Calculated properties

MgCd2Zn3O6 (space group Cm, #8), (100)-plane biaxial strain: +2.4% / DFT (PBEsol) / cell volume per atom: 13.4 Å³/atom
SnS (space group Pnma, #62), (100)-plane biaxial strain: +3% / GW (G0W0@PBE) / theoretical energy gap: 1.21 eV; vs measured: unstrained SnS (herzenbergite, Pnma): band gap 1.1 eV (indirect)
AuAg3Sn4 (space group Pmma) / DFT (r2SCAN) / D_calc: 8.938 g/cc / mean nearest-neighbour distance: 2.835 Å / length of lattice vector a: 5.579 Å / lattice constant b: 4.436 Å / unit cell dimension c: 14.94 Å / average distance from the Ag site to its 8 nearest neighbors: 2.864 Å
CoCu2 (space group Fm-3m, #225) / DFT (r2SCAN) (remark: doubtful: it includes the strain energy of another functional's geometry) / formation energy: 0.61 eV/atom
TiWSi4 (space group F222, #22) / PET-OMat-S (machine-learned potential) (remark: without LO-TO splitting) / highest phonon wavenumber at q = 0 (without LO–TO splitting): 445 1/cm
MnSnTi2O6 (space group R3), on the lattice of MnCoTi2O6 / DFT (PBEsol) / max. atomic spin moment ms: 4.188 μ_B
MnFe3 (space group R-3m, #166) / MEAM (force field) / bulk modulus: 165 GPa
TiTaC2 (space group R-3m, #166), uniaxially strained by +2% along [0001] / WC / theoretical energy gap: 0.00 eV